Task: estimate the r²SCAN result for Si3Ge:Tl (P-4m2, 4.17% of Si sites, [Tl] = 1.5×10²¹ cm⁻³) (ordered alloy host, neutral periodic dopants, site surrounded by 2 Si and 2 Ge, undoped r2SCAN lattice kept, Wyckoff site symmetry mm2, no SOC) (remark: the same calculation in HSE06 missed its lab check; another form is close in energy, and other methods may prefer it).
Answer: rigid-band optical effective mass of the undoped host along the c axis at the same hole density 0.374 m_0 and optical effective mass in the plane normal to c of the pure host with the Fermi level rigidly shifted to give the same hole density 0.373 m_0

Q: What does r²SCAN give for Zn-doped InAlP2 (P-4m2, 6.25% of Al sites substituted, 6.8×10²⁰ cm⁻³) (ordered alloy phase, periodic dopants in the neutral charge state, undoped r2SCAN lattice vectors, spin-orbit effects omitted) (remark: the same calculation in HSE06 missed its lab check)?
A: The rigid-band optical effective mass of the undoped host along the c axis at the same hole density is 0.747 m_0 and the optical effective mass in the plane normal to c of the pure host with the Fermi level rigidly shifted to give the same hole density is 0.625 m_0.

Q: What does r2SCAN on r2SCAN+rVV10 geometries give for 2H-stacked MoS2 (P63/mmc) in which arsenic substitutes for 1.56% of the sulfur atoms (impurity density 5.8×10²⁰ cm⁻³) (layered bulk, neutral dopants in a periodic supercell, undoped r2SCAN+rVV10 lattice parameters, without SOC) (remark: the same calculation in HSE06 missed its lab check)?
A: The rigid-band optical effective mass of the undoped host along the c axis at the same hole density is 1.10 m_0 and the optical effective mass in the plane normal to c of the pure host with the Fermi level rigidly shifted to give the same hole density is 0.759 m_0.

Q: What does r2SCAN on r2SCAN+rVV10 geometries give for 2H-WS2 (P63/mmc) with V on 3.12% of the W sites (5.7×10²⁰ cm⁻³) (bulk layered crystal, periodic array of neutral dopants, at the undoped r2SCAN+rVV10 lattice, no spin-orbit coupling) (remark: the same calculation in HSE06 missed its lab check)?
A: The rigid-band optical effective mass of the undoped host along the c axis at the same hole density is 0.928 m_0 and the optical effective mass in the plane normal to c of the pure host with the Fermi level rigidly shifted to give the same hole density is 0.704 m_0.